Crystal; Case; Theory; Remark; Result
CH3OH* + F* → CH3O* + HF* step on the (111) surface of Mo; -; harmonic transition-state theory on r²SCAN+rVV10//rev-vdW-DF2; "the same calculation in rev-vdW-DF2 missed its lab check on barriers; a lower minimum lies just before the saddle"; "200 °C forward rate constant per site at unit coverages, log10(k/s⁻¹) 9.7; 300 °C forward rate constant per site at unit coverages, log10(k/s⁻¹) 10.2; 400 °C forward rate constant per site at unit coverages, log10(k/s⁻¹) 10.5"
reaction Si(CH3)(N(C(CH3)(NCH3))(CH3))* → Me-amd* + SiCH3* on Ru(0001); Me-amd: N,N'-dimethylacetamidinate; harmonic transition-state theory on r²SCAN+rVV10//rev-vdW-DF2; the same calculation in rev-vdW-DF2 missed its lab check on barriers; "log10 of the forward rate coefficient in s⁻¹ at 200 °C 10.2; log10 of the forward rate coefficient in s⁻¹ at 300 °C 10.8; log10 of the forward rate coefficient in s⁻¹ at 400 °C 11.2; lg(k_rev/s⁻¹) at 300 °C, site-normalised, unit coverages 6.7"
reaction Rh(C2H4)2(Cp)* + H* → Rh(C2H4)2* + CpH* on Rh(111) precovered with 5.1 H per nm²; A = 1.57 nm²; harmonic transition-state theory on RPBE//rev-vdW-DF2; "the barrier may be too low, as DFT didn't follow the whole path; DFT didn't follow the whole path; may be too fast, as any rise to the separated fragments isn't counted"; "200 °C forward rate constant per site at unit coverages, log10(k/s⁻¹) 4.1; 300 °C forward rate constant per site at unit coverages, log10(k/s⁻¹) 5.7; 400 °C forward rate constant per site at unit coverages, log10(k/s⁻¹) 6.9"